r2SCAN meta-GGA gives the (11-2) CaInF<sub>5</sub> surface (C2/c) a CO adsorption energy with the functional used in this calculation of -0.435 eV and a CO bond length after adsorption of 1.120 Å.